Calculated properties

When Ba₆Pd₂P [Pnnm, no. 58] is calculated with r2SCAN, the Ba 5d contribution to N(EF) in states per eV per Ba atom is 0.52, the Pd 4d contribution to N(EF) in states per eV per Pd atom is 0.026 and the P 3p contribution to N(EF) in states per eV per P atom is 0.24. We ran r2SCAN on LaIrInGa4 [P4/mmm] and found that its La 5d contribution to N(EF) in states per eV per La atom is 0.31, its La 4f contribution to N(EF) in states per eV per La atom is 0.12, its Ir 5d contribution to N(EF) in states per eV per Ir atom is 0.31, its In 5s contribution to N(EF) in states per eV per In atom is 0.023, its In 5p contribution to N(EF) in states per eV per In atom is 0.17 and its Ga 4s contribution to N(EF) in states per eV per Ga atom is 0.054. We ran r2SCAN on TiVCu₄Al₂ [P4/mmm, no. 123] and found that its Ti 3d contribution to N(EF) in states per eV per Ti atom is 1.03, its V 3d contribution to N(EF) in states per eV per V atom is 1.37, its Cu 3d contribution to N(EF) in states per eV per Cu atom is 0.082 and its Al 3p contribution to N(EF) in states per eV per Al atom is 0.14. We ran r2SCAN on Co₃Pt₂Ga₈ [Cmmm, no. 65] and found that its Co 3d contribution to N(EF) in states per eV per Co atom is 0.50, its Pt 5d contribution to N(EF) in states per eV per Pt atom is 0.17, its Ga 4s contribution to N(EF) in states per eV per Ga atom is 0.035 and its Ga 4p contribution to N(EF) in states per eV per Ga atom is 0.18. We ran r2SCAN+U+rVV10 on Ag₃MnCl₇ [Cm, no. 8] and found that its Ag 4d contribution to N(EF) in states per eV per Ag atom is 0.57, its Mn 3d contribution to N(EF) in states per eV per Mn atom is 0.16 and its Cl 3p contribution to N(EF) in states per eV per Cl atom is 0.40. When CaAu4ZnAl2 [R-3m] is calculated with r2SCAN, the Ca 3d contribution to N(EF) in states per eV per Ca atom is 0.36, the Au 5d contribution to N(EF) in states per eV per Au atom is 0.077, the Zn 3d contribution to N(EF) in states per eV per Zn atom is 0.005 and the Al 3p contribution to N(EF) in states per eV per Al atom is 0.39. We ran r2SCAN on NbWB₂ [Pmc2₁, no. 26] and found that its Nb 4d contribution to N(EF) in states per eV per Nb atom is 0.61, its W 5d contribution to N(EF) in states per eV per W atom is 0.64 and its B 2p contribution to N(EF) in states per eV per B atom is 0.095. When Ca₅Au₄Bi [P4/mmm, no. 123] is calculated with r2SCAN, the Ca 3d contribution to N(EF) in states per eV per Ca atom is 0.51, the Au 5d contribution to N(EF) in states per eV per Au atom is 0.042, the Bi 6s contribution to N(EF) in states per eV per Bi atom is 0.030 and the Bi 6p contribution to N(EF) in states per eV per Bi atom is 0.48. When Ti₃Pd₄Sn₂ [P-3m1, no. 164] is calculated with r2SCAN, the Ti 3d contribution to N(EF) in states per eV per Ti atom is 0.81, the Pd 4d contribution to N(EF) in states per eV per Pd atom is 0.21, the Sn 5s contribution to N(EF) in states per eV per Sn atom is 0.014 and the Sn 5p contribution to N(EF) in states per eV per Sn atom is 0.19. We ran r2SCAN+rVV10 on La2SbTe [P4/mmm] and found that its La 5d contribution to N(EF) in states per eV per La atom is 0.59, its La 4f contribution to N(EF) in states per eV per La atom is 0.12, its Sb 5s contribution to N(EF) in states per eV per Sb atom is 0.002, its Sb 5p contribution to N(EF) in states per eV per Sb atom is 0.087, its Te 5s contribution to N(EF) in states per eV per Te atom is 0.002 and its Te 5p contribution to N(EF) in states per eV per Te atom is 0.052. When LaCu₄Zn₈ [I4/mmm, no. 139] is calculated with r2SCAN, the La 5d contribution to N(EF) in states per eV per La atom is 1.60, the La 4f contribution to N(EF) in states per eV per La atom is 0.093, the Cu 3d contribution to N(EF) in states per eV per Cu atom is 0.13 and the Zn 3d contribution to N(EF) in states per eV per Zn atom is 0.009. When K3NpV2Se6 [C2/m] is calculated with r2SCAN+rVV10, the Np 6d contribution to N(EF) in states per eV per Np atom is 0.079, the Np 5f contribution to N(EF) in states per eV per Np atom is 0.57, the V 3d contribution to N(EF) in states per eV per V atom is 2.93 and the Se 4p contribution to N(EF) in states per eV per Se atom is 0.11.